PBEsol run on Be2Zn2STe3 (Pmm2) finished: heat of formation = -0.44 eV/atom